Computed values

compound & symmetry & system & theory & result \\
\hline
CsYHgF₆ & P312 & +1% uniaxial strain along [0001] & hybrid DFT (HSE06) & computed electronic band gap 5.4 eV \\
NiCu₅ & P-6m2 & - & vdW-DF-cx & mean atomic volume 11 A^3/atom \\